First-principles data

At the HSE06 + spin-orbit coupling level, Rh2WO6 (P42/mnm) shows an undoped electrical conductivity over relaxation time at 600 K of 8.5e-05 ×10¹⁸ per Ω m s.